crystal  space group  system  functional  remark  result
BaGeK2SSe3  P1, triclinic  on the lattice of BaAg2GeSSe3  GW (G0W0 from r2SCAN)  -  calculated direct band gap 3.060 eV
C3H5As3O8  Cmc21, orthorhombic  -  mTASK  -  harmonic mean of the directional hole effective masses 2.346 m0
CClN  I4mm, tetragonal  at 1.5 GPa  RS-DDH  -  calculated direct band gap 8.783 eV
Ga2N3P3Sc4  P3m1, trigonal  -  PBEsol  -  softest optical mode frequency at q = 0 (negative if unstable) -46.87 cm^-1
Ni2PtTi  P4/mmm, tetragonal  +1.5% biaxial strain in the (001) plane  PBEsol+DMFT  -  maximum long-time d-shell magnetic moment in the paramagnetic phase 0.079 μB; largest instantaneous d-electron local moment 1.590 μB; quasiparticle mass renormalization 1.212
Pd2SbSc  Fm-3m, cubic  -  HSE06  without LO-TO splitting  highest phonon wavenumber at q = 0 (without LO–TO splitting) 194 cm^-1
LiAu2Al  Fm-3m  -  PET-OMAD-S (machine-learned potential)  -  v_L (polycrystal) 3.561 km s⁻¹; shear sound speed (polycrystalline) 1.741 km s⁻¹; Debye temperature from elastic constants 236.4 K
K3SiF7  P4/mbm  -  PBEsol  -  mean atomic volume 14.7 Å3/atom